| Crystal | Case | Functional | Remark | ²⁹Si a_iso [MHz] | Anisotropic ²⁹Si hyperfine constant b (A∥ = a + 2b) [MHz] |
|---|---|---|---|---|---|
| silicon | substitutional Pt dopant, charge -1, spin 1/2, about C1 symmetry, nucleus: Si with 4 Si at 2.35 to 2.38 Å, 3.76 Å from the atom with the most spin | DFT-HSE06 | not the lowest state that a search found; the ground state is unsure; rough, as it's sensitive to the k-mesh; the isotropic part lacks core polarization | -28.6 | -3.17 |